Computed values

Formula; Symmetry; Method; Result
Sc2Co3Pt; P63/mmc; DFT-r2SCAN; "scandium 3d occupation number per atom 1.9; Sc 3d-band center vs. EF (occupied states) -2.39 eV; cobalt 3d occupation number per atom 7.8; Co 3d-band center vs. EF (occupied states) -2.44 eV; platinum 5d occupation number per atom 9.0; Pt 5d-band center vs. EF (occupied states) -4.14 eV"
ZrTi2Ni2Pd2As4; Pm; DFT-HSE06; theoretical band gap 0.00 eV
SrCa2MnBr8; P2/m; r²SCAN+U+rVV10; largest sphere-integrated spin magnetic moment 4.57 Bohr magnetons
Rb3CePr2Se6; C2/m; r²SCAN+rVV10; μ_Ce (excl. Pr 4f moments) 1.01 Bohr magnetons
Ag2Pd3O8; C2/m; DFT-r2SCAN; "saturation magnetization 0.014 T; spin polarization at EF -11 %"
Ra2Mn3Sb2O2; I4/mmm; DFT-r2SCAN; E_form -1.40 eV per atom
Ca5Pt2Ga; I4/mcm; DFT-r2SCAN; "modulus of elasticity in shear 22.7 GPa; Young's modulus 58.1 GPa; Poisson's ratio ν 0.28; calculated density 5.15 g cm⁻³; hydrostatic bulk modulus 43.4 GPa; universal elastic anisotropy index 0.37"
Tl4WO5; I4/m; r²SCAN with spin–orbit coupling; "VB spin splitting 0.00 meV; linear-in-k valence-band spin-splitting parameter 0.00 eV Å; conduction-band spin splitting 0.00 meV; linear spin-splitting coefficient of the conduction band 0.00 eV Å"
Ba2ZrS4; Pnma; r²SCAN+rVV10; volume 29.5 Å^3/atom
VNiAs2; Pnma; DFT-r2SCAN; "vanadium 3d occupation number per atom 4.1; V 3d-band center vs. EF (occupied states) -2.27 eV; nickel 3d occupation number per atom 8.9; Ni 3d-band center vs. EF (occupied states) -2.56 eV; arsenic 4s occupation number per atom 1.6; As 4s-band center vs. EF (occupied states) -12.08 eV"
Zn4MnS5; Cm; DFT-r2SCAN; "zinc 3d occupation number per atom 10; occupied Zn 3d band center relative to the valence band maximum -6.41 eV; manganese 3d occupation number per atom 5.3; occupied Mn 3d band center relative to the valence band maximum -2.27 eV; sulfur 3p occupation number per atom 5.2; occupied S 3p band center relative to the valence band maximum -2.87 eV"
TmMgInBr6; P-31c; r²SCAN+rVV10; "valence-band hole effective mass within the ab plane 1.0 m_0; c-axis hole effective mass 0.54 m_0"
Lu6Si4O17; P2/c; DFT-r2SCAN; "oxygen 2p occupation number per atom 5.1; occupied O 2p band center relative to the valence band maximum -2.55 eV"
BaMg6Sn2; P4/mmm; DFT-r2SCAN; "bandwidth of hyperbolic dispersion 0.00 eV; interband ε2 averaged over 800–2500 nm 35"
C10H14CuN2O6Se; P-1; r²SCAN+rVV10; "principal component of the electric field gradient at the copper site -10.7 ×10²¹ V/m²; quadrupole asymmetry parameter for copper 0.01; magnitude of CQ(Cu) 56.7 MHz; highest ν_NQR(Cu) 28.3 MHz; principal component of the electric field gradient at the selenium site -33.8 ×10²¹ V/m²; quadrupole asymmetry parameter for selenium 0.12"
lacunar spinel GaV4Se8; F-43m; DFT-HSE06; CBM effective mass 4.40 m_0